{"formula": "nitrogen substituting for oxygen in amorphous indium gallium oxide with In:Ga = 1:5", "case": "at the position of a host O atom formerly bound to Ga (1.84 Å), Ga (1.90 Å) and Ga (1.98 Å)", "xc": "HSE06", "remark": "a learned potential made the glass; not checked against measurements, and a related check on crystals missed; one site in one model; includes a lasting rearrangement of the glass", "incorporation energy of ½N₂ into the O vacancy (initial charge 0, final charge -1, Fermi energy at the CBM, negative if exothermic) [eV]": -0.43, "incorporation energy of ½N₂ into the O vacancy (initial charge +2, final charge -1, Fermi energy at the CBM, negative if exothermic) [eV]": -0.78}